Calculated properties

thermal ALD of Cu on Cu(111) from Cu(P(CH3)3)Cp, then N2O, doses: 10 Pa for 2 s then 100 Pa for 10 s, with 5 s purges
functional: a mean-field microkinetic model on optB88-vdW//rev-vdW-DF2 (worse than guessing on published processes)
remark: this model missed its lab check; the precursor already loosens a ligand as it lands; the model has no sink for the precursor's carbon, so any that stays limits growth; saturation is unsure, as dense layers rebuild the surface; self-limited growth, with solid C favoured
net Cu growth per cycle (200 °C): 2.5 atoms/nm²